Simulation summary

NbAg3SeTe3 (space group R3m) (at the lattice parameters of K3NbSeTe3) was studied in DFT (PBEsol) (remark: without LO-TO splitting), where its maximum zone-center phonon frequency (no LO-TO splitting) equals 359 cm⁻¹.